compound  symmetry  system  theory  computed smallest direct gap [eV]
SrC2N2Se2  C2/c  -2.4% [001] uniaxial strain  HSE06@PBE  4.305
Ba2SrTi3O9  Cm  +1% biaxial strain in the (001) plane, other dimensions held  rSCAN  2.842
TiSi3C4  P3m1  -  HSE03  1.993
InB2N3  Amm2  -  HSE06@PBE  1.474